DFT results

## rutile zinc difluoride
r²SCAN results
unit-cell edge length a: 4.708 Å
unit-cell parameter c: 3.138 Å
density: 4.937 g/cc
mean nearest-neighbour distance: 2.018 Å
shortest Zn nearest-neighbor distance: 2.018 Å
experimental value: a = 4.7, c = 3.13 Å (rutile), density = 4.95 g/cm³ (298 K)